DFT results

When Fe2Pd9Ag (P4/mmm) is calculated with r²SCAN, the incompressibility is 174 GPa.
When monoclinic ScHf$_3$Zr$_6$ (C2/m) is calculated with r²SCAN, the Sc 3d electron count per atom (filled states) is 1.7, the DOS-weighted average of E − E$_F$ over occupied Sc 3d states is -1.15 eV, the Hf 5d electron count per atom (filled states) is 3.1, the DOS-weighted average of E − E$_F$ over occupied Hf 5d states is -1.44 eV, the Zr 4d electron count per atom (filled states) is 3.1 and the DOS-weighted average of E − E$_F$ over occupied Zr 4d states is -1.42 eV.
We ran r²SCAN on tetragonal YFeSi (P4/nmm) and found that its Y 4d electron count per atom (filled states) is 2.2, its DOS-weighted average of E − E$_F$ over occupied Y 4d states is -2.14 eV, its Fe 3d electron count per atom (filled states) is 6.7, its DOS-weighted average of E − E$_F$ over occupied Fe 3d states is -2.80 eV, its Si 3p electron count per atom (filled states) is 3.3 and its DOS-weighted average of E − E$_F$ over occupied Si 3p states is -2.77 eV.
When rhombohedral Y$_2$Pd$_6$B (R$\bar{3}$m) is calculated with r²SCAN, the V$_{zz}$ at the Y nucleus is -1.48 ×10²¹ V/m², the asymmetry parameter of the electric field gradient at Y is 0.00, the V$_{zz}$ at the Pd nucleus is -7.60 ×10²¹ V/m², the asymmetry parameter of the electric field gradient at Pd is 0.74, the size of the Pd NMR quadrupolar coupling C$_Q$ is 121 MHz and the position of the highest-frequency peak in the palladium NQR spectrum is 33.5 MHz.
We ran r²SCAN on Sc6PSe2S3 (C2/m) and found that its shear modulus G is 57.4 GPa, its elastic modulus (E) is 143 GPa, its negative ratio of transverse to axial strain is 0.25, its calculated density is 4.09 g/cm³, its B is 94.4 GPa and its universal anisotropy index A^U is 0.64.
When perovskite Sc$_3$AlN is calculated with r²SCAN, the plasma frequency is 3.08 eV, the rms Fermi velocity ⟨v_F²⟩^(1/2) is 3.56 ×10⁵ m/s and the ρ$_0$ × λ is 18.9 ×10⁻¹⁶ Ω m².
We ran r²SCAN on CrCu7 (Fm-3m) and found that its Fermi-level DOS projected onto Cr 3d orbitals (per eV per Cr atom) is 0.39 and its Fermi-level DOS projected onto Cu 3d orbitals (per eV per Cu atom) is 0.11.
We ran r²SCAN+rVV10 on tetragonal Cs$_4$VTe$_4$ (P4$_2$/nmc) and found that its Te 5p electron count per atom (filled states) is 4.9 and its occupied Te 5p band center relative to the valence band maximum is -1.71 eV.
We ran r²SCAN on monoclinic Ag$_4$AlF$_7$ (C2/m) (remark: elastically unstable) and found that its elastic constant C$_{46}$ is -2.9 GPa.
We ran r²SCAN on hexagonal CaMgAu$_4$ (P6/mmm) and found that its visible transmittance T$_{vis}$ at a film thickness of 10 nm is 41 %, its spectral width of the indefinite-permittivity range is 0.00 eV and its mean imaginary part of the interband dielectric function from 800 to 2500 nm is 10.
We ran r²SCAN on the Mössbauer signal from 119Sn nuclei in monoclinic Ba$_3$AlSn$_3$ (C2/m) and found that its average Mössbauer isomer shift (IS) referenced to CaSnO$_3$ or SnO$_2$ is 2.03 mm/s.
We ran r²SCAN on monoclinic Mg$_2$IrGe$_2$ (C2/m) and found that its formation energy is -0.40 eV per atom.
When monoclinic KGdW$_2$O$_8$ is calculated with r²SCAN, the hole effective mass at 2 degrees from the crystallographic c direction is 3.5 m₀, the hole effective mass m$_h$* at 2° from the (100) normal is 6.4 m₀ and the hole effective mass along [010] is 30 m₀.
We ran r²SCAN on HfTaMoIr (F-43m) and found that its Fermi-level DOS projected onto Hf 5d orbitals (per eV per Hf atom) is 0.14, its Fermi-level DOS projected onto Ta 5d orbitals (per eV per Ta atom) is 0.16, its Fermi-level DOS projected onto Mo 4d orbitals (per eV per Mo atom) is 0.19 and its Fermi-level DOS projected onto Ir 5d orbitals (per eV per Ir atom) is 0.082.
When triclinic CuRuO$_3$F (P$\bar{1}$) is calculated with r²SCAN, the Pugh's ratio B/G is 2.00, the longitudinal acoustic velocity is 5.62 km s⁻¹, the shear sound velocity is 3.08 km s⁻¹, the mean sound speed is 3.43 km s⁻¹, the T$_D$ is 453 K and the glass limit of κ$_{lat}$ is 1.3 W/mK.
When monoclinic SrCa$_5$Br$_{12}$ (C2/m) is calculated with HSE06, the calculated electronic band gap is 5.76 eV.